fcc Cu(221) slab with a clean, flat surface, primitive surface mesh by DFT-r2SCAN -> relative change of the spacing between the first and second atomic layers on relaxation -14.2 %